Calculated properties

When Cu1 Fe2 Ni1 (Pmmm) is calculated with r2SCAN + SOC, the MAE/V is 0.88 MJ/m³, the E_MCA is 0.084 meV per magnetic atom, the anisotropy field is 1.4 T, the hardness parameter κ is 0.64 and the BH_max limit is 529 kJ/m³.

We ran r2SCAN meta-GGA on the 197Au nuclear gamma resonance (NGR) spectrum of Au4 Ca1 Sr1 (Immm) and found that its Au quadrupole splitting is 2.52 mm/s, its electric field gradient Vzz at Au is 23.4 ×10²¹ V/m² and its Au-site field-gradient asymmetry parameter is 0.27.

We ran r2SCAN meta-GGA on the 193Ir nuclear gamma resonance (NGR) spectrum of Al2 Co1 Ir1 (P4/mmm) and found that its Ir quadrupole splitting is -0.35 mm/s, its electric field gradient Vzz at Ir is -2.30 ×10²¹ V/m² and its Ir-site field-gradient asymmetry parameter is 0.00.

When Cd4 S1 Te3 (Pmm2) is calculated with r2SCAN+rVV10, the RMS atomic displacement (Cd, a axis, 298 K) is 0.155 Å, the u_rms(Cd) along b at 298 K is 0.152 Å, the root-mean-square displacement of cadmium along the c axis at 298 K is 0.163 Å, the RMS atomic displacement (Te, a axis, 298 K) is 0.139 Å, the u_rms(Te) along b at 298 K is 0.132 Å and the root-mean-square displacement of tellurium along the c axis at 298 K is 0.143 Å.

When substitutional N on the O site in benitoite-type KMgP₃O₉ (Wyckoff site 6k, x = 0.43, y = 0.28, z = 0.25, growth conditions minimizing the defect formation energy) is calculated with r2SCAN with HSE06 band edges (remark: further charges may be stable), the formation energy with the Fermi level at midgap is 1.06 eV.

We ran r2SCAN meta-GGA on the 197Au nuclear gamma resonance (NGR) spectrum of Au1 Cu2 Y5 (I4/mcm) and found that its Au quadrupole splitting is -0.50 mm/s, its electric field gradient Vzz at Au is -4.67 ×10²¹ V/m² and its Au-site field-gradient asymmetry parameter is 0.00.

We ran r2SCAN+rVV10 on the 189Os nuclear gamma resonance (NGR) spectrum of Cl8 Na2 Os1 Sr1 (P2/m) and found that its nuclear quadrupole coupling constant of osmium is 21.62 mm/s, its electric field gradient Vzz at Os is 30.4 ×10²¹ V/m² and its Os-site field-gradient asymmetry parameter is 0.06.

We ran r2SCAN+rVV10 and r2SCAN on Cd1 Se1 (R3m) and found that its h⁺ polaron eff. mass is 1.2 m0.